Formula  Case  Method  Remark  Result
slab of Si(110) whose top-layer atoms are each capped with one H  etch step (*Si)SiF3 + H2O(g) → *SiH + SiF3(OH)(g) (H2O breaking the last Si-Si back bond; once the site has reacted with 2 HF), simulation box with 1.25 nm² in-plane area  RPBE//r2SCAN+rVV10  r2SCAN+rVV10 missed its lab check on barriers; may include the relief of strain in an etched pit  ΔE‡_rev (adsorbed products → TS) 3.99 eV
GaAs(110), with one OH on each top Ga and one H on each top As  etch step *Ga + *OH + HBr(g) → *Ga-Br + H2O(g) (HBr turning OH into H2O), periodic surface cell, 1.35 nm² in area  HSE06-D3(BJ)//r2SCAN+rVV10  not checked against measurements; a higher saddle may lie on the way; the saddle covers only a later part of the step; the saddle covers only part of the step; the surface is metastable, as it has a lower form  barrier for the reverse step, starting from the adsorbed products 0.59 eV
Si0.5Ge0.5(100)-(2×1), with one Cl on each dimer atom  etch step (*Ge)(*Si)SiCl2 + HCl(g) → (*Si)SiCl3 + *GeH (HCl breaking the Si-Ge back bond; once the site has reacted with 1 HCl), 1.22 nm² cell  r2SCAN+rVV10  this method missed its lab check on barriers; includes the strain of a crowded layer; one random arrangement of the alloy; other bonds change too  reverse reaction barrier 0.77 eV
threefold-coordinated Ge atom with one dangling bond and three Ge neighbours, near the interface between Al2O3 and Ge(001)  0.7 Å into the Ge from interface 1, the upper (001) face of Ge against Al2O3, total charge +1, reaction: among the atoms of Ge-H + H in a bond of the channel, a step that breaks Ge-Ge, Ge-H, Ge-O and Ge-H and forms Ge-Ge, Ge-O and O-H  DFT (r2SCAN)  one path at one site in one model; a more direct path may be much lower; more than one step, with one saddle converged; not checked against measurements  Ea,rev 1.73 eV
α-cristobalite SiO2(101) surface with 4.9 single silanols/nm²  etch step (*O)3Hf(OH) + HCl(g) → (*O)3HfCl + H2O(g) (HCl replacing OH; Hf in place of the reacting Si atom), simulation box with 1.63 nm² in-plane area  RPBE//r2SCAN+rVV10  r2SCAN+rVV10 missed its lab check on barriers; a higher saddle may lie on the way; the saddle covers only a later part of the step; the saddle covers only part of the step  ΔE‡_rev (adsorbed products → TS) 0.17 eV
Si dangling bond back-bonded to two Si and one O near the interface of the HfO2/SiO2/Si(001) stack  0.6 Å into the Si from interface 1, the upper (001) face of Si against SiO2, total charge 0, reaction: Si• + NH3 → Si-NH2 + H  hybrid DFT (HSE06)  one path at one site in one model; the bonds that change differ from those named; the released atom ends up bonded, not free; may include a change elsewhere in the stack; the products have a lower arrangement; not checked against measurements  Ea,rev 0.86 eV
Si dangling bond with mixed back-bonding (two C, one N) near nitrided-SiO2-covered 4H-SiC(11-20)  0.6 Å into the 4H-SiC from interface 2, total charge +1, reaction: Si-H + H on an anion → bare Si + H2  DFT (r2SCAN)  one path at one site in one model; the same calculation in HSE06 missed its lab check  Ea,rev 0.31 eV
SiO2 on Si0.75Ge0.25(001) with the in-plane lattice parameter of the Si0.75Ge0.25 fixed to that of Si  Si dangling bond (backed by two Si and one Ge, a model of the Pb1 centre) near the interface, 1.0 Å into the Si0.75Ge0.25 from interface 1, total charge 0, reaction: Si• + HF → Si-F + H  hybrid DFT (HSE06)  one path at one site in one model; a route with other bond changes is lower; an end point may not be fully relaxed; more than one step, with one saddle converged; not checked against measurements  Ea,rev 1.25 eV
oxygen vacancy near the a-HfO2/a-In2O3 interface  1.6 Å into the amorphous In2O3 from interface 2, total charge 0, reaction: the O vacancy + H2 → 2 H on its cations  r2SCAN+rVV10  one path at one site in one model; may include a change elsewhere in the stack; not checked against measurements  Ea,rev 0.78 eV
clean m-HfO2(001)  etch step *HfBr2 + HBr(g) → *HfBr2-Br + H (on 1 O) (HBr splitting its H-Br bond; once the site has reacted with 2 HBr), periodic surface cell, 1.06 nm² in area  HSE06-D3(BJ)//r2SCAN+rVV10  not checked against measurements; other bonds change too; the product isn't quite the equation's; the surface is metastable, as it has a lower form  reverse reaction barrier 1.17 eV
mixed OH- and H-terminated Ge(100)-(2×1), one of each on every dimer, OH all on one side of the dimer row  reaction O-H* + SiH3(NiPr2) → O-SiH3* + HNiPr2 (first ligand exchange), slab model with a 1.28 nm² lateral cell  r2SCAN+rVV10  this method missed its lab check on barriers; a higher saddle may lie on the way; the by-product is still bonded  ΔE‡_rev (adsorbed products) 0.35 eV
a Si dangling bond (backed by three C) near the interface of Al2O3 on 4H-SiC(0001)  0.8 Å into the 4H-SiC from interface 1, the Si face, (0001), of 4H-SiC against Al2O3, total charge +1, reaction: Si-H → bare Si + H in a nearby bond  DFT (r2SCAN)  one path at one site in one model; the end is hardly a minimum; the same calculation in HSE06 missed its lab check  Ea,rev 0.02 eV
threefold-coordinated Ge atom with one dangling bond and three Ge neighbours, near the interface between GeO2 and Ge(001)  0.9 Å into the Ge from interface 1, total charge 0, reaction: Ge• + H2 → Ge-H + H  DFT (r2SCAN)  one path at one site in one model; the end is hardly a minimum; not checked against measurements  Ea,rev 0.01 eV; EFS − EIS 1.47 eV
a Si dangling bond (backed by two O and one Si) near the interface of SiO2 on Si(110)  1.4 Å into the amorphous SiO2 from interface 1, total charge 0, reaction: Si• + NH3 → Si-NH2 + H  hybrid DFT (HSE06)  one path at one site in one model; the released atom ends up bonded, not free; an end point may not be fully relaxed; more than one step, with one saddle converged; the path dips below its end; not checked against measurements  Ea,rev 0.67 eV
dangling bond on a silicon atom with two nitrogen and one oxygen nearest neighbors, in the vicinity of the Si4O5N2/Si(001) interface  4.1 Å into the amorphous Si4O5N2 from interface 1, total charge 0, reaction: Si-H → bare Si + H on a nearby anion  hybrid DFT (HSE06)  one path at one site in one model; an end point may not be fully relaxed; more than one step, with one saddle converged; not checked against measurements  Ea,rev 1.43 eV
biaxially strained (−1.5%) clean Si(001)-(2×1)  reaction In (second layer) + Si (top layer) → In (top layer) + Si (second layer) (direct exchange between the top two layers; the two bonded atoms swap places directly, with no adatom or vacancy to help), slab model with a 2.29 nm² lateral cell  rev-vdW-DF2//r2SCAN+rVV10  not checked against measurements; its electronic state is in doubt; the surface rearranged as it relaxed  Ea,rev 1.40 eV